Crystal, System, Theory, Remark, Ea relative to separately adsorbed reactants [eV]
the reaction Rh(EtCp)(chd)* + O* → Rh(cyclo[CH2CHCHCHCHCH])(EtCp)* + OH* on Rh(211) precovered with 7.9 O per nm², "1.78 nm² cell, chd: 1,3-cyclohexadiene", rev-vdW-DF2, "this method missed its lab check on clean surfaces' barriers; the layer rearranges into a higher form than its reference, and a lower one may exist; an adsorbate's ring lies on the surface, and has nearly left its metal; the surface itself rearranges; the barrier may be too low, as DFT didn't follow the whole path", 0.48